Within ωB97M-V/SMD//B3LYP-D4 with 12 explicit outer waters, the aqueous equilibrium [Co(H2O)6]²⁺ + C2H3N ⇌ [Co(C2H3N)(H2O)5]²⁺ + H2O (ligand, in any protonation state: acetonitrile) (remark: this method missed its lab check; the method's mean absolute error on like measurements is 1.8 log units) is found to have a decadic logarithm of the complexation constant at 25 °C of 1.0 and a standard reaction Gibbs energy at 25 °C of -5.4 kJ mol⁻¹.
Within LC-ωPBE-D3(BJ)/SMD//B3LYP-D4 with no outer waters, the reaction [Sc(H2O)7]³⁺ + NH2OH ⇌ [Sc(NH2OH)(H2O)6]³⁺ + H2O in aqueous solution (ligand, in any protonation state: hydroxylamine) (remark: the same calculation in ωB97M-V/SMD missed its lab check; the method's mean absolute error on like measurements is 8.8 log units) is found to have a decadic logarithm of the complexation constant at 25 °C of 5.0.
Within PBE0-D3(BJ)/SMD//B3LYP-D4 with no outer waters, the reaction [Bi(NH3)(H2O)7]³⁺ + NH3 ⇌ [Bi(NH3)2(H2O)6]³⁺ + H2O in aqueous solution (remark: the same calculation in ωB97M-V/SMD missed its lab check; the method's mean absolute error on like measurements is 8.8 log units) is found to have a decadic logarithm of the complexation constant at 25 °C of 5.7.
[Ru(H2O)6]3+ + C2H6O2 = [Ru(C2H6O2)(H2O)4]3+ + 2 H2O (aqueous) (ligand, in any protonation state: ethylene glycol) was studied in PBE0-D3(BJ)/SMD//B3LYP-D4 with no outer waters (remark: the same calculation in ωB97M-V/SMD missed its lab check; the method's mean absolute error on like measurements is 8.8 log units), where its decadic logarithm of the complexation constant at 25 °C equals 1.9.
Within ωB97M-V/SMD//B3LYP-D4 with 12 explicit outer waters plus a DLPNO-CCSD(T) correction found without them, the aqueous ligand exchange [Co(H2O)6]³⁺ + C2O4²⁻ → [Co(C2O4)(H2O)4]⁺ + 2 H2O (ligand, in any protonation state: oxalate) (remark: the same calculation in ωB97M-V/SMD missed its lab check; the method's mean absolute error on like measurements is 2.3 log units; a large T1 diagnostic) is found to have a decadic logarithm of the complexation constant at 25 °C of 20.4.
the aqueous complex-formation reaction Cu(H2O)4⁺ + CHN4⁻ = Cu(CHN4)(H2O)2⁰ + 2 H2O (ligand, in any protonation state: tetrazolate) was studied in LC-ωPBE-D3(BJ)/SMD//B3LYP-D4 with no outer waters (remark: the same calculation in ωB97M-V/SMD missed its lab check; the method's mean absolute error on like measurements is 8.8 log units; a structure keeps a stray imaginary mode), where its decadic logarithm of the complexation constant at 25 °C equals 10.5.
the reaction [Pd(H2O)4]²⁺ + C3H3N2⁻ ⇌ [Pd(C3H4N2)(OH)(H2O)2]⁺ + H2O in aqueous solution (ligand, in any protonation state: imidazole) was studied in ωB97M-V/SMD//B3LYP-D4 with 12 explicit outer waters plus a DLPNO-CCSD(T) correction found without them (remark: the same calculation in ωB97M-V/SMD missed its lab check; the method's mean absolute error on like measurements is 2.3 log units; a structure keeps a stray imaginary mode), where its decadic logarithm of the complexation constant at 25 °C equals 24.9.
Within PBE0-D3(BJ)/SMD//B3LYP-D4 with no outer waters, the aqueous complexation reaction [Zn(H2O)6]2+ + C3H4N2 = [Zn(C3H4N2)(H2O)5]2+ + H2O (ligand, in any protonation state: pyrazole) (remark: the same calculation in ωB97M-V/SMD missed its lab check; the method's mean absolute error on like measurements is 8.8 log units) is found to have a decadic logarithm of the complexation constant at 25 °C of 2.3.